DFT results

Compound, Space group, Method, Cell volume per atom [Å³ per atom]
rhombohedral InSc3O6, "R-3, No. 148", PET-MAD-S 1.6 (machine-learned potential), 12.6